Simulation summary

| crystal | space group | system | method | remark | result |
|---|---|---|---|---|---|
| SrMgSb | #139 | - | PBEsol | - | mean atomic volume 28.8 A^3/atom |
| SiTe (silicon monotelluride) | #36 | optimized starting from the Cmc2_1 phase | BEEF-vdW | - | mean atomic volume 30.4 A^3/atom |
| Cd4SeTe3 | #156 | - | r2SCAN | - | ΔEf -0.60 eV/atom |
| SrLaRu2Pb2 | P4mm | - | r2SCAN | - | ΔEf -0.29 eV/atom |
| C14H14Cl2CdN2O | #2 | - | HSE06+D3 | - | calculated bandgap 2.88 eV |
| BaBi2PdO5 | #127 | - | SevenNet-0 (machine-learned potential) | - | mean atomic volume 15.5 A^3/atom |
| Sr3GeO | #62 | - | r2SCAN | - | maximum first-shell bond length around oxygen 2.568 angstrom |
| MgInMnCl6 | #149 | - | PBEsol | - | calculated bandgap 0.00 eV |
| K5HBr4 | #166 | - | HSE06 | - | density 2.488 g/cm3; mean nearest-neighbour distance 3.233 angstrom; unit-cell edge length a 4.595 angstrom; cell length c 56.52 angstrom; mean Br-site bond distance (CN = 6) 3.304 angstrom |
| alpha-nickel molybdate | #12 | +2.4% biaxial strain parallel to (100) | B3PW91 | - | total magnetic moment per atom 0.33 μB/atom |
| Mg2Hg2ZnTe5 | #119 | -1% biaxial strain parallel to (001) | SevenNet-l3i5 (machine-learned potential) | - | strain energy per atom 0.770 meV atom⁻¹; mean biaxial stress (tension positive) -0.359 GPa |
| TiWS2Se2 | #164 | (0001) biaxial strain, ε∥ = +1%, ε⊥ = 0 | r²SCAN+D3(BJ) | - | mean nearest-neighbour distance 2.465 angstrom; min. Ti–1NN distance 2.409 angstrom; maximum first-shell bond length around titanium 2.556 angstrom |
| Fe2CoPd3Ni2 | #160 | - | MACE-MPA-0 (machine-learned potential) | - | softest optical mode frequency at q = 0 (negative if unstable) 45.47 cm⁻¹ |
| Nb2W5 | #166 | -2% biaxial strain parallel to (11-20) | PBEsol+DMFT | - | calculated bandgap 0.00 eV |
| CsAuHgTe2 | #67 | - | r2SCAN | - | calculated Eg (direct) 1.334 eV |
| CuAg | Pmma | on the lattice of AgAu | HSE06 | doubtful | average Fermi velocity 12.94 10⁵ m/s |
| C8H9NOS | #2 | P = 4.5 GPa | SCAN+rVV10 | - | harmonic average of the effective mass of holes over crystal directions 1.832 mₑ |
| Rb3NiH6 | #225 | - | HSE06 | - | density of states within about 0.2 eV of the Fermi energy 0.252 states/eV per atom; GH 4.43 GPa; VRH-averaged elastic modulus E 12.28 GPa; C11 20.07 GPa; C12 16.92 GPa; C44 8.56 GPa |
| Ti2V3Rh | #166 | lattice parameters set to Hf2V3Rh values | PBEsol | - | C33 220.0 GPa; C44 67.07 GPa; polycrystalline Poisson's ratio ν (Hill average) 0.305; longitudinal sound speed in the polycrystalline material 5.803 km s⁻¹; aggregate shear-wave velocity VS 3.075 km s⁻¹; ΘD (elastic) 408.2 K |
| Ni3Fe | #47 | - | RPA@PBEsol | doubtful: it includes the strain energy of another functional's geometry | energy per atom referenced to the Pm-3m structure 54.52 meV atom⁻¹ |
| CaAgZnSi2 | #22 | F222-ordered | PBEsol | - | ΔEf -0.36 eV/atom |
| Y2Co5P2 | #123 | - | r2SCAN | - | density 7.074 g/cm3; mean nearest-neighbour distance 2.367 angstrom; unit-cell edge length a 3.873 angstrom; cell length c 8.362 angstrom; average distance from the Co site to its first coordination shell 2.534 angstrom |
| Al2NP | #160 | -0.8% biaxial strain parallel to (10-10) | rev-vdW-DF2 | - | calculated bandgap 0.00 eV |
| W3TaS2Se4Te2 | #156 | 4% unlike-species pairs, P3m1 ordering | HSE06+D3(BJ) | - | calculated bandgap 0.00 eV |